Simulation summary

* tetragonal CuPN2 (I-42d, #122), temperature: 300: HSE06 lattice thermal conductivity along the c axis at 300 K (BTE, HSE06) 21.28 W/(m K)
* trigonal Ca4SnTe5 (P-3m1, #164): r²SCAN ΔE_f -1.6 eV/atom
* cubic ordered Ba0.25Sr0.75MnO3 (Im-3m, #229): r2SCAN+U lowest zone-center optical phonon frequency 79 cm-1
* orthorhombic CaSeO3 (calcium selenite) (Pnma, #62): r2SCAN+rVV10 shear modulus G 33 GPa, Young's modulus 86 GPa
* GaSi2As (R3m): r²SCAN mean atomic volume 21 Å3/atom
* Ca6FeN5 (C2), (110) surface: r²SCAN (remark: perhaps lowered by a distortion) specific surface energy 0.8 J/m²
* trigonal Be7SiN6 (P-3m1, #164), temperature: 300: Boltzmann equation in PET-MAD, on a structure that the potential relaxed and DFT didn't coherence fraction κ_C/κ_L at 300 K (MLIP, BTE) 6.28 %, relative contribution of four-phonon processes to the scattering of heat-carrying modes at 300 K, from the Boltzmann transport equation with a machine-learned potential 9.5 %, phonon mean free path at 50% cumulative lattice thermal conductivity at 300 K (BTE, machine-learning potential) 38.3 nm, lattice thermal conductivity κ_a at 300 K (Boltzmann transport, ML potential) 22.54 W/(m K), BTE-calculated LTC along the b axis at 300 K using a machine-learning force field (MLFF) 22.54 W/(m K), κ_L along c at 300 K (MLIP-BTE) 16.30 W/(m K)
* CaCu2O3 (Cmmm): r2SCAN+U decomposition energy ΔE_d (compound minus competing phases) 40 meV atom⁻¹
* ZrCuSiAs-type LaZnAsO, temperature: 300: HSE06 κ_L along the highest-κ_L direction (BTE, HSE06, 300 K) 7.62 W/(m K), isotopically pure mean κ_L at 300 K (HSE06, BTE) 6.11 W/(m K), 4-phonon scattering normalised by total scattering for heat-transporting modes at 300 K (phonon Boltzmann equation, HSE06 hybrid DFT) 6.0 %, HSE06 BTE mean free path Λ_50 at 50% thermal conductivity accumulation at 300 K 20.2 nm, κ_lat (a axis, 300 K, HSE06 BTE) 7.62 W/(m K), lattice thermal conductivity along the b axis at 300 K from the Boltzmann transport equation with HSE06 7.62 W/(m K)
* monoclinic ordered LaZr0.5Ti0.5O2N (P21, #4): r²SCAN mean atomic volume 13 Å3/atom
* NaCaTi2W2Co4GeAs5 (Pm): r²SCAN bulk modulus B 105 GPa
* orthorhombic TiSn3O8 (Cmmm, #65), temperature: 300: Boltzmann equation in PET-MAD, on a structure that the potential relaxed and DFT didn't coherence fraction κ_C/κ_L at 300 K (MLIP, BTE) 2.00 %, relative contribution of four-phonon processes to the scattering of heat-carrying modes at 300 K, from the Boltzmann transport equation with a machine-learned potential 4.0 %, phonon mean free path at 50% cumulative lattice thermal conductivity at 300 K (BTE, machine-learning potential) 52.8 nm, lattice thermal conductivity κ_a at 300 K (Boltzmann transport, ML potential) 18.32 W/(m K), BTE-calculated LTC along the b axis at 300 K using a machine-learning force field (MLFF) 20.29 W/(m K), κ_L along c at 300 K (MLIP-BTE) 29.55 W/(m K)
* rhombohedral Sb8Se3 (R-3m, #166): r2SCAN+D4 mean atomic volume 29 Å3/atom
* Hf2CN (P4/mmm): the Boltzmann equation for a metal (on r2SCAN's electron-phonon coupling, with PBEsol's spin-orbit correction) electronic mean free path ℓ at T = 300 K from r²SCAN, with any spin–orbit coupling correction included 9.5 nm, phonon-limited electrical resistivity at 300 K 12.51 μΩ·cm, r2SCAN square-wire resistivity ρ (w = 8 nm, T = 300 K, any SOC correction included) 18.4 μΩ·cm, electron Drude lifetime τ_D at T = 300 K from r2SCAN, with spin–orbit correction if any 9.1 fs, ρ_max/ρ_min over directions (r2SCAN, SOC-corrected where applicable) 1.18, ρ_ph(300 K) along the best-conducting direction (r2SCAN, SOC-corrected where applicable) 11.25 μΩ·cm
* Ca2OCl2 (P21/c), (100) surface: r²SCAN ionization potential 6.1 eV
* tetragonal TlCu2Se2 (I4/mmm, #139): r²SCAN logarithmic moment ω_log of the Eliashberg spectral function at the r2SCAN level 9.2 meV, λ⟨ω²⟩ 48 meV²
* orthorhombic Sc6Au5 (Immm, #71): r²SCAN ρ_calc 9.21 g/cm³, decomposition energy ΔE_d (compound minus competing phases) 71 meV atom⁻¹, cohesive energy per atom 4.50 eV/atom, DOS(E_F) 0.74 per eV per atom
* trigonal KYCd2Te4 (P-3m1, #164): r2SCAN+rVV10 bulk modulus B 35 GPa
* tetragonal Al4SnSb2Se (1 0 0) surface (I-42m, #121): r²SCAN specific surface energy 0.7 J/m²
* tetragonal LaAgSe2 (P-421m, #113): r2SCAN+rVV10 ρ_calc 6.10 g/cm³, decomposition energy ΔE_d (compound minus competing phases) 52 meV atom⁻¹, cohesive energy per atom 4.67 eV/atom
* orthorhombic VO (vanadium(II) oxide) (Pmmn, #59), temperature: 300: r2SCAN+U Γ_4ph/Γ_total of heat-carrying phonons at 300 K (r2SCAN+U, BTE) 6.0 %, Λ_50 (r2SCAN+U phonon BTE, 300 K) 70.2 nm
* monoclinic Te2Se (C2, #5), temperature: 300, bands: hse06, carriers: holes, doping: 19: strained cells' levels (r2SCAN, without spin-orbit coupling) deformation potential E_def of the valence band 2.5 eV
* Hf2ZrO3N2 (Cmcm), wavelength: 248, thickness: 2000, diameter: 50, bias: 3, gap: HSE06, bands: semilocal: HSE06, with r2SCAN's spin-orbit correction computed photodiode band gap 4.43 eV
* cubic NaLi2Sn (Fm-3m, #225): r²SCAN ΔE_f -0.3 eV/atom
* Sc4Se3S2 (C2/m), (001) surface: r2SCAN+rVV10 specific surface energy 0.7 J/m²
* Cd2SnSiAs4 (I-4): r2SCAN+rVV10 LTC in the direction of easiest heat flow at 300 K from the phonon Boltzmann equation at the r2SCAN level 6.20 W/(m K)
* orthorhombic HgAsP (Pna21, #33), temperature: 900, bands: hse06, carriers: electrons, doping: 19: strained cells' levels (r2SCAN, without spin-orbit coupling) electron DP constant 3.6 eV
* InN (indium(III) nitride), (20-21) face: r²SCAN specific surface energy 1.7 J/m²
* AgHgAl2SbTe3 (Pmm2): HSE06 with spin-orbit coupling HSE06+SOC band gap indirectness (E_dir − E_g) 0.00 eV
* triclinic Lu4Ti3O12 (P-1, #2): r²SCAN ρ_calc 7.74 g/cm³, cohesive energy per atom 7.08 eV/atom
* KBaYMoO6 (F-43m): r²SCAN shear modulus G 80 GPa, Young's modulus 202 GPa
* triclinic MgTaV2O6 (P1, #1), gap: HSE06, wavelength: 633, thickness: 200: r2SCAN+U with independent particles and HSE06's gap spread in the absorption edge across light polarizations 0.26 eV, α(633 nm) 21.06 per μm, photovoltaic efficiency limit for an absorber thickness of 200 nm 23.7 %, electronic contribution to the relative permittivity at the independent-particle level 6.03